Compound & Symmetry & Case & Theory & Remark & Result \\
\hline
monoclinic Cs3AuHCl & P2_1/m, monoclinic & 197Au Mössbauer spectroscopy & r2SCAN+rVV10 & - & Au quadrupole splitting 0.08 mm/s; Au-site V_zz 0.65 ×10²¹ V/m²; EFG asymmetry (Au) 0.89 \\
monoclinic HgSn3SbAs & P2_1/m, monoclinic & - & r2SCAN+rVV10 & - & Hg-site V_zz -15.0 ×10²¹ V/m²; EFG asymmetry (Hg) 0.60; magnitude of the Hg quadrupole coupling constant 140 MHz; highest-frequency Hg NQR line 74.1 MHz \\
orthorhombic InAlSeS2 & Cmc2_1, orthorhombic & - & r2SCAN+rVV10 & - & root-mean-square displacement of In along one axis at 0 K 0.042 Å; root-mean-square displacement of Al along one axis at 0 K 0.053 Å; root-mean-square displacement of Se along one axis at 0 K 0.044 Å; root-mean-square displacement of S along one axis at 0 K 0.053 Å \\
orthorhombic Ba2AuNpS5 & Cmc2_1, orthorhombic & 197Au Mössbauer spectroscopy & r2SCAN+rVV10 & - & EFG asymmetry (Au) 0.91 \\
orthorhombic Ga2GeO5 & Pnnm, orthorhombic & holes & HSE06 + spin-orbit coupling & The holes are so heavy that they may hop rather than move in bands, which the calculation assumes & maximum PF/τ at 900 K 15 ×10¹⁰ W/(m K² s) \\
rhombohedral AuSnS2 & R-3m, rhombohedral & 197Au Mössbauer spectroscopy & r2SCAN+rVV10 & - & Au quadrupole splitting -5.02 mm/s; Au-site V_zz -47.3 ×10²¹ V/m²; EFG asymmetry (Au) 0.00 \\
tetragonal Co4PdGa5 & P4/mmm, tetragonal & - & r2SCAN + spin-orbit coupling & - & magnetocrystalline anisotropy constant -0.039 MJ/m³; MCA energy -0.0075 meV per magnetic atom \\
tetragonal SrAg2Ga2 & I4/mmm, tetragonal & - & r²SCAN & - & wavelength of the reflectance dip 500 nm \\
half-Heusler TbPtSb & - & O_{Sb} defect & HSE06 & further charges may be stable; 4f levels left out & charge-state transition level (0/−) referenced to the VBM 0.29 eV; charge-state transition level (0/−) under the CBM 0.52 eV \\
SrFeN2 & P21/c & - & r²SCAN & - & Sr-site V_zz -4.43 ×10²¹ V/m²; EFG asymmetry (Sr) 0.38; magnitude of the Sr quadrupole coupling constant 32.7 MHz; highest-frequency Sr NQR line 5.38 MHz; Fe-site V_zz -2.26 ×10²¹ V/m²; EFG asymmetry (Fe) 0.49 \\
hexagonal LuRu2 & P6_3/mmc, hexagonal & - & r2SCAN + spin-orbit coupling & - & orbital contribution to the Lu magnetic moment with spins oriented along the c axis -0.003 μB; m_orb(Lu) for M ∥ a -0.001 μB \\
tetragonal calcium peroxide (001)/tetragonal strontium peroxide (001) junction & - & - & r2SCAN+rVV10 with HSE06 band edges & this method missed its lab check & CBO (CaO2 relative to SrO2) 0.02 eV \\